{"formula": "gas-phase dissociation SnCl3(NHMe)⁻ → SnCl3 + NHMe⁻", "xc": "ωB97M-V//ωB97X-D3(BJ)", "remark": "not checked against measurements", "dissociation energy D_0 [eV]": 4.36}
{"formula": "gas-phase dissociation Et2S2⁺ → CH3CH2SSCH2CH2⁺ (rearranged) + H", "case": "parent molecule: diethyl disulfide", "xc": "ωB97M-V//ωB97X-D3(BJ)", "remark": "not checked against measurements", "dissociation energy D_0 [eV]": 2.63}